DFT results

* aqueous SiF3-OPO(OH)2 + H3O⁺ reaction (acid hydrolysis of the Si–O bond, cluster model of phosphosilicate glass), 3 extra explicit H2O, [etchant] = 1 M, associative pathway: ωB97M-V/SMD//B3LYP-D4 (remark: this method missed its lab check; probably too high, as the hydronium must stay beside the bond) electronic energy of the first intermediate relative to the separated reactants (adduct) -58.1 kJ/mol
* first intermediate in the aqueous cleavage of the Si-Si bond of SiF3-Si(OH)3 (a cluster model of silicon) by HF, 3 further explicit waters, etchant at 1 mol/L, associative path; at this point: adduct: ωB97M-V/SMD//B3LYP-D4 Si-Si Wiberg bond order (bond to the leaving group) 0.79, intrinsic atomic orbital charge on the central Si 1.61 e, intrinsic atomic orbital charge on the leaving Si 1.38 e, Si-O Wiberg bond order (new bond) 0.27
* the reactant complex of the gas-phase ligand exchange Co(tmeda)Cl2 + Al(C2H5)3 → Co(tmeda)(C2H5)Cl + Al(C2H5)2Cl, quartet; tmeda: tetramethylethylenediamine: ωB97X-D3(BJ) entropy at 298 K and 1 bar relative to the separated reactants -197.9 J/(mol K), total Hirshfeld charge on the first reactant's atoms 0.34 e, net spin population on the first reactant's atoms 2.98
* clean GaN(11-20), neutral S atom on N's site, 1.14 nm² cell: HSE06-D3(BJ)//r2SCAN+rVV10 (remark: r2SCAN+rVV10 missed its lab check; its electronic state is in doubt; may include the trapping of the dopant's carrier) segregation energy from the fifth atomic layer to the top atomic layer (negative if favourable) -2.67 eV, segregation energy from the fifth atomic layer to the second atomic layer (negative if favourable) -1.24 eV, segregation energy from the fifth atomic layer to the third atomic layer (negative if favourable) -0.61 eV, segregation energy from the fifth atomic layer to the fourth atomic layer (negative if favourable) -0.35 eV
* bimolecular gas-phase exchange WH(O)2Cl + SiH4 → WH2(O)2 + SiH3Cl: PBE0-D3(BJ)//ωB97X-D3(BJ) (remark: not checked against measurements) reaction enthalpy at 298 K 67.6 kJ/mol
* amorphous Ga-Zn oxide (Ga:Zn = 1:2), O atom (bonded to 2 Ga and 1 Zn at 1.88 to 1.95 Å), defect-free, quenched sample 5: r2SCAN (remark: such values missed their lab check; a learned potential made the glass) quadrupole coupling C_Q of ¹⁷O 4.90 MHz, field-gradient asymmetry η 0.36
* bare W(110) substrate, ordered monolayer of the phosphonic acid C7H9O3P (R-PO(OH)2 → RPO3H* + ½ H2, R = benzyl), surface density 4.04 molecules per nm², 2 in each cell: rev-vdW-DF2 (remark: this kind of calculation missed its lab check; such changes were mostly too negative) change in work function on coating -2.46 eV
* A-type La2O3, titanium-for-lanthanum substitution, spin-polarized, total moment 1 μB at charge state 0 and 0 μB at charge state -1, not the lowest-energy structure but a metastable one at charge state -1: HSE06 (remark: a lower electronic state was found; such values missed their lab check) relaxation energy (charge 0, from the geometry of charge -1) 1.09 eV, Huang Rhys factor (charge 0, from the geometry of charge -1) 32, effective phonon energy (charge 0, along the 0/-1 configuration coordinate) 29 meV, effective phonon energy (charge -1, along the 0/-1 configuration coordinate) 26 meV
* gas-phase protolysis Cu(acac)2 + (CH3)2NNH2 → Cu(CH3N(CH3)NH)(acac) + Hacac, Hacac: acetylacetone (enol), acac: acetylacetonate: transition-state theory with Eckart tunneling on PW6B95-D3(BJ)//ωB97X-D3(BJ) (remark: the same calculation in ωB97M-V missed its lab check on rates) log10 of the rate constant in cm³ molecule⁻¹ s⁻¹ (100 °C, high-pressure limit) -21.9, log10 of the rate constant in cm³ molecule⁻¹ s⁻¹ (200 °C, high-pressure limit) -20.4, log10 of the rate constant in cm³ molecule⁻¹ s⁻¹ (300 °C, high-pressure limit) -19.5, log10 of the rate constant in cm³ molecule⁻¹ s⁻¹ (400 °C, high-pressure limit) -18.8
* Ni2Al3 in P-3m1, zinc-for-nickel substitution: r2SCAN (remark: not checked against measurements) solution energy (against bulk Zn and bulk Ni) 1.35 eV
* isolated Co(ads) on biaxially strained Cu(110) (ε = −3%, compressive): transition-state theory on RPBE with r2SCAN+rVV10's prefactor (remark: not checked against measurements) rate per path of hopping in the second easiest direction (25 °C) 1.8e-08 s⁻¹, rate per path of hopping in the second easiest direction (100 °C) 0.00023 s⁻¹, rate per path of hopping in the second easiest direction (250 °C) 11 s⁻¹, rate per path of hopping in the second easiest direction (400 °C) 4300 s⁻¹
* substrate-free Hf0.5Zr0.5O2 film 6 cation layers thick, cut parallel to the (001) plane of the monoclinic P21/c crystal, planes alternating Hf and Zr, 2×1 in-plane supercell, unpassivated, 2 Nd substituting Hf plus 1 O vacancy per 53 Å² surface cell, dopants in the second cation layer from the lower-vacuum-level face of the undoped film: LDA on r2SCAN+rVV10 geometries (remark: not checked against measurements; the doped film is only metastable; includes a move of the O vacancy to the surface) solution energy (taking up hexagonal Nd2O3 and giving off monoclinic HfO2) 0.349 eV per Nd, change on doping in the vacuum-level step (face with the higher vacuum level before doping minus face with the lower vacuum level before doping) 1.26 eV